Calculated properties

a (001) superlattice of rutile TiO2 and GeO2, 2 and 2 cation planes in turn, stress-free, space group P-421m by HSE06 on r2SCAN+rVV10 geometries (remark: not checked against measurements) → calculated energy gap 3.3 eV
cation-deficient wurtzite GaN with 6.25% of cation sites vacant to compensate Si on 18.8% of cation sites, cell relaxed to zero stress, single Ga36Si9N48 SQS, lowest-energy polarization inversion path found with no imposed uniformity, 48 f.u. by HSE06 on r2SCAN+rVV10 geometries → calculated energy gap (at the transition state) 3.0 eV
La/Y co-doped ZrO2 (3.12/3.12 cat.%, antipolar o-phase, Pbca) with 1.56% of its O sites vacant for charge balance, fully relaxed, single Zr30LaYO63 SQS by HSE06 on r2SCAN+rVV10 geometries (remark: not checked against measurements) → calculated energy gap (counting any defect levels) 5.0 eV
4-layer stack of InSe in AbbA BccB CbbC AccA stacking, anion positions in capital letters, lowest atomic plane first by rev-vdW-DF2 (remark: not checked against measurements) → calculated energy gap 0.6 eV
RP Sr4Ti3O10, (001) film at +2% biaxial strain, space group Aea2 by DD-PBE0 on r2SCAN+rVV10 geometries (remark: not checked against measurements) → calculated energy gap 3.7 eV
polar Pca2₁ ZrO2 containing Mg on 3.12% of cation sites together with compensating O-site vacancies on 1.56% of O sites, film orientation (111), biaxial strain -2%, one Zr31MgO63 SQS, switching path: uniform, via tetragonal by HSE06 on r2SCAN+rVV10 geometries → calculated energy gap (at the transition state) 5.3 eV
rutile TiO2 with 1 Si for Ti in 8 formula units, (110) film at 0% biaxial strain, space group C2/m by HSE06 on r2SCAN+rVV10 geometries (remark: not checked against measurements; for one orientation of the dopants) → calculated energy gap 3.4 eV
beryllium- and silicon-codoped wurtzite GaN, with 12.5% and 12.5% of cation sites occupied, respectively, fully relaxed, single Ga36Be6Si6N48 SQS by HSE06 hybrid DFT (remark: this method missed its lab check) → calculated energy gap (counting any defect levels) 3.3 eV
In,Nb-codoped polar orthorhombic ZrO2 (Pca2₁) with 12.5% In and 12.5% Nb on the cation sites, zero stress, single Zr24In4Nb4O64 SQS, homogeneous polarization switching via Pbcm, O ions crossing the cation planes by HSE06 on r2SCAN+rVV10 geometries → calculated energy gap (at the transition state) 4.7 eV
polar orthorhombic (space group No. 29) HfO2 with Y on 6.25% of cation sites, compensating V_O on 1.56% and uncompensated V_O on 3.12% of O sites, fully relaxed, single Hf30Y2O61 SQS by HSE06 hybrid DFT (remark: not checked against measurements; an electronic state is unsure) → calculated energy gap (counting any defect levels) 1.6 eV
Zr:HfO2 (monoclinic P21/c, 25% cation substitution, adjacent cation planes ⊥ polar-phase a axis filled in sequence), relaxed lattice, Hf24Zr8O64 simulation cell by HSE06 hybrid DFT → calculated energy gap (counting any defect levels) 5.5 eV
wurtzite AlN with La on 16.7% of the cation sites, (0001) film at 0% biaxial strain, one quasi-random Al40La8N48 cell, lowest unconstrained path found for polarization reversal in 48 formula units by HSE06 on r2SCAN+rVV10 geometries → calculated energy gap (at the transition state) 3.4 eV
polar Pca2₁ phase of Hf0.5Zr0.5O2 with 6.25 cat.% Ti, in-plane lattice fixed to the polar phase's (001) plane at -2% biaxial strain, most stable orientation of this phase, one Hf15Zr15Ti2O64 special quasirandom structure by HSE06 on r2SCAN+rVV10 geometries (remark: not checked against measurements) → calculated energy gap (counting any defect levels) 4.7 eV
Al-doped m-ZrO2 (P21/c), 6.25 cat% Al, with 1.56% compensating O vacancies, in-plane lattice fixed to the polar phase's (001) plane at -1% biaxial strain, most stable orientation of this phase, one Zr30Al2O63 special quasirandom structure by HSE06 on r2SCAN+rVV10 geometries (remark: not checked against measurements) → calculated energy gap (counting any defect levels) 5.2 eV
wurtzite AlN with Sc on 25% of the cation sites, with the dopants confined to every second basal plane, stress-free, Al36Sc12N48 cell by DFT (PBEsol) (remark: the same calculation in HSE06 missed its lab check) → calculated energy gap (counting any defect levels) 3.5 eV
t-phase HfO2 (P42/nmc) with 6.25% Sr (cation-site basis) and 3.12% compensating O vacancies (O-site basis), in-plane lattice fixed to the polar phase's (111) plane at +2% biaxial strain, most stable orientation of this phase, one Hf30Sr2O62 special quasirandom structure by HSE06 on r2SCAN+rVV10 geometries (remark: not checked against measurements; the tetragonal cell is distorted, and is tetragonal only on average) → calculated energy gap (counting any defect levels) 5.8 eV